Calculated properties

* α-cristobalite SiO₂(101) surface with 4.9 single silanol groups/nm², reaction O-GeCl3* + NH3 → O-GeCl2(NH2)* + HCl (co-reactant's ligand exchange; following O-H* + GeCl4 → O-GeCl3* + HCl; the grafted Ge is bonded to one O of the surface), periodic cell with a 1.63 nm² cross section: rev-vdW-DF2//r²SCAN+rVV10 (remark: not checked against measurements) ΔE_ads of the pre-reaction complex (negative when bound) -0.82 eV, ΔE_rxn (separated reactants → separated products) 0.19 eV, energy of the adsorbed products relative to the separated reactants, prior to desorption -0.27 eV, desorption energy of the gas-phase product 0.46 eV
* Si(100)-(2×1) surface with one NH₂ and one H per dimer (all NH₂ on the same side of the dimer row), etch step (*Si)2(*SiH)Si(NH2) + HBr(g) → (*Si)(*SiH)SiBr(NH2) + *SiH (HBr breaking the Si-Si back bond), periodic slab with a lateral area of 1.18 nm²: HSE06-D3(BJ)//r²SCAN+rVV10 (remark: not checked against measurements; a proton is already shared or passed in the adsorbed state) ΔE_ads prior to reaction (< 0 when bound) -1.13 eV